Simulation summary

| crystal | functional | remark | E_f(Ge_Ru) with respect to solid Ge and Ru [eV] |
|---|---|---|---|
| Ge_Ru in Ru(101̄1) (site depth 4.4 Å) | BEEF-vdW on rescaled rev-vdW-DF2 geometries | the same calculation in rev-vdW-DF2 missed its lab check on pure metals | 0.20 |